crystal & symmetry & functional & CBM effective mass [m_e] \\
\hline
K2PtO3 & P63/mcm & r²SCAN & 2.70 \\
Lu$_{2}$Co(SO$_{4}$)$_{2}$(TeO$_{3}$)$_{2}$ & P$\bar{1}$ & r2SCAN+U & 13.00 \\
Rb$_{2}$Cd$_{2}$Se$_{2}$S & C2/m & r2SCAN+rVV10 & 0.25 \\
MgCdO$_{2}$ & I$\bar{4}$2d & r²SCAN & 0.29 \\
NaH$_{2}$PO$_{4}$·H$_{2}$O & Pna2$_{1}$ & r²SCAN & 0.54 \\
Cs$_{2}$Sr$_{2}$NpS$_{6}$ & C2/m & r2SCAN+rVV10 & 3.90 \\
alpha-VTeO$_{4}$ & - & r2SCAN+U+rVV10 & 3.10 \\
C$_{16}$H$_{22}$O$_{14}$P$_{4}$Pr$_{2}$ & P$\bar{1}$ & r2SCAN+rVV10 & 1.80 \\